{"formula": "tetragonal PtCuAl3", "sg": "I4mm", "case": "lattice parameters set to NiCuAl3 values", "xc": "DFT (PBEsol)", "density of states within about 0.2 eV of the Fermi energy [states/eV per atom]": 0.307}
{"formula": "Li3N-type sodium nitride", "case": "shear strain of +2.25% between the [0001] and [1-100] directions", "xc": "PBE+D3(BJ)", "remark": "doubtful: the cell isn't fully relaxed", "density of states within about 0.2 eV of the Fermi energy [states/eV per atom]": 0.089, "strain energy per atom [meV/atom]": 0.321, "shear component of the stress tensor [GPa]": 0.208}
{"formula": "Ta3Mn3Sb2", "sg": "Pmm2", "xc": "DFT (r2SCAN)", "density of states within about 0.2 eV of the Fermi energy [states/eV per atom]": 0.877, "spin polarization near the Fermi level [%]": 3.94, "maximum local spin moment [Bohr magnetons]": 3.246}
{"formula": "cubic TiAs (titanium arsenide)", "sg": "F-43m", "xc": "SCAN", "density of states within about 0.2 eV of the Fermi energy [states/eV per atom]": 0.892, "⟨vF⟩ [10⁵ m/s]": 3.084}
{"formula": "monoclinic NbTa3P4", "sg": "Pm", "xc": "DFT (PBEsol)", "density of states within about 0.2 eV of the Fermi energy [states/eV per atom]": 0.332}
{"formula": "Co2PtPdSi2", "sg": "P-4m2", "case": "+3% uniaxial strain along [001]", "xc": "revPBE", "density of states within about 0.2 eV of the Fermi energy [states/eV per atom]": 0.537}
{"formula": "rhombohedral Si2C3", "sg": "R3m", "xc": "DFT (PBEsol)", "density of states within about 0.2 eV of the Fermi energy [states/eV per atom]": 0.100}
{"formula": "tetragonal Co2IrPd2Si5", "sg": "P4mm", "case": "external pressure of 3 GPa", "xc": "DFT (PBE)", "density of states within about 0.2 eV of the Fermi energy [states/eV per atom]": 0.570}